{"compound": "LiCo(CO3)2", "space_group": "R-3", "method": "r2SCAN+U", "energy of formation [eV per atom]": -1.6}
{"compound": "monoclinic Al4 Ge2 Mo3", "space_group": "C2", "method": "r²SCAN", "energy of formation [eV per atom]": -0.3}
{"compound": "tetragonal Al1 Au3 Ba2 Ga4", "space_group": "P-4m2", "method": "r²SCAN", "energy of formation [eV per atom]": -0.6}
{"compound": "Na2LiCuTe2", "space_group": "Ibam", "method": "r²SCAN", "energy of formation [eV per atom]": -0.9}
{"compound": "Ca2Pt4InSi3", "space_group": "P-4m2", "method": "r²SCAN", "energy of formation [eV per atom]": -0.9}
{"compound": "orthorhombic Ni2 Si1 Y2", "space_group": "Immm", "method": "r²SCAN", "energy of formation [eV per atom]": -0.6}
{"compound": "orthorhombic Ca1 Cu1 S2 Sc1 Te1", "space_group": "Cmcm", "method": "r²SCAN", "energy of formation [eV per atom]": -1.6}
{"compound": "monoclinic Br6 K2 Pb1 Tl1", "space_group": "P2_1/c", "method": "r2SCAN+rVV10", "energy of formation [eV per atom]": -1.3}
{"compound": "rhombohedral Au2 Ir1 Sc4 Zn1", "space_group": "R-3m", "method": "r²SCAN", "energy of formation [eV per atom]": -0.8}
{"compound": "hexagonal Br7 Cu7 P12 S9", "space_group": "P6_3mc", "method": "r²SCAN", "energy of formation [eV per atom]": -0.3}
{"compound": "trigonal Ca1 Cs3 O8 Tc2", "space_group": "P-3m1", "method": "r²SCAN", "energy of formation [eV per atom]": -2.0}
{"compound": "tetragonal In9 Sn1 Y2", "space_group": "P4/mmm", "method": "r²SCAN", "energy of formation [eV per atom]": -0.3}
{"compound": "monoclinic Cd1 Cl5 Mn1 Na1", "space_group": "C2/c", "method": "r2SCAN+U+rVV10", "energy of formation [eV per atom]": -1.6}
{"compound": "Ac5TlAl5", "space_group": "P-6m2", "method": "r²SCAN", "energy of formation [eV per atom]": -0.4}
{"compound": "hexagonal As7 Cu9 La2 Mn3", "space_group": "P-6", "method": "r²SCAN", "energy of formation [eV per atom]": -0.5}
{"compound": "tetragonal Ca2 Cu6 Sb5", "space_group": "I4/mmm", "method": "r²SCAN", "energy of formation [eV per atom]": -0.3}
{"compound": "monoclinic Bi1 Hf2 Rh2 Sb1", "space_group": "Pm", "method": "r²SCAN", "energy of formation [eV per atom]": -0.9}
{"compound": "Y2Ni4ZnP3", "space_group": "P-4m2", "method": "r²SCAN", "energy of formation [eV per atom]": -1.0}
{"compound": "orthorhombic Ga4 Sr3", "space_group": "Cmcm", "method": "r²SCAN", "energy of formation [eV per atom]": -0.4}
{"compound": "monoclinic Cu3 N3 Ti4 Y2", "space_group": "C2/c", "method": "r²SCAN", "energy of formation [eV per atom]": -1.1}
{"compound": "rhombohedral N8 Nb1 Y3 Zr3", "space_group": "R-3m", "method": "r²SCAN", "energy of formation [eV per atom]": -1.8}
{"compound": "orthorhombic Pd13 Zn3", "space_group": "Amm2", "method": "r²SCAN", "energy of formation [eV per atom]": -0.3}
{"compound": "tetragonal La1 Se1 Sn1", "space_group": "P4/nmm", "method": "r2SCAN+rVV10", "energy of formation [eV per atom]": -1.6}
{"compound": "orthorhombic ordered Rb1.5Na0.5S", "space_group": "Ibam", "method": "r2SCAN+rVV10", "energy of formation [eV per atom]": -1.2}
{"compound": "CuCo3S8", "space_group": "R-3", "method": "r²SCAN", "energy of formation [eV per atom]": -0.4}
{"compound": "orthorhombic B6 Sc1 Y2", "space_group": "Pbam", "method": "r²SCAN", "energy of formation [eV per atom]": -0.6}
{"compound": "tetragonal Pd1 Ru1 Ti4", "space_group": "P4/mmm", "method": "r²SCAN", "energy of formation [eV per atom]": -0.5}
{"compound": "trigonal At1 O6 Rh1 Sr1", "space_group": "P312", "method": "r²SCAN", "energy of formation [eV per atom]": -1.2}
{"compound": "hexagonal Ca2 Ga3 Pt1", "space_group": "P6_3/mmc", "method": "r²SCAN", "energy of formation [eV per atom]": -0.8}
{"compound": "hexagonal B6 Nb2 Sc1", "space_group": "P6/mmm", "method": "r²SCAN", "energy of formation [eV per atom]": -0.9}
{"compound": "rhombohedral Cr1 Nb3 O24 P6", "space_group": "R3", "method": "r2SCAN+U", "energy of formation [eV per atom]": -2.7}
{"compound": "cubic Al12 Rh1 Y4", "space_group": "Im-3m", "method": "r²SCAN", "energy of formation [eV per atom]": -0.6}